Computed values

Cs$_2$ReO$_3$Cl$_3$ (space group Pnma, #62) by r2SCAN+rVV10 -> E(VB) − E(VB−1) 0.00 eV
Cu$_4$Al (space group I4/m, #87) by r2SCAN -> unscreened Drude plasma frequency ħω_p 8.64 eV, lowest-energy plasmon 12.68 eV, −Re(ε)/Im(ε) at a wavelength of 633 nm 5.5, solar absorptance of an opaque sample 19 %, daylight transmission at 10 nm thickness 59 %, hyperbolic window width 0.00 eV
Sr4GeS5 (space group I4) by r2SCAN+rVV10 shifted to the HSE06 gap -> n(0) 2.29, optical permittivity ε$_{opt}$ 5.25, RI at 589 nm 2.42, optical birefringence (λ → ∞) 0.060, Δn(589 nm) 0.074, Abbe number 13
Zr$_2$Cr$_3$Fe (space group C2/m, #12) by r2SCAN -> Cr–Fe nearest-neighbor distance 2.54 Å, shortest Cr–Cr distance 2.56 Å, Zr–Cr nearest-neighbor distance 2.89 Å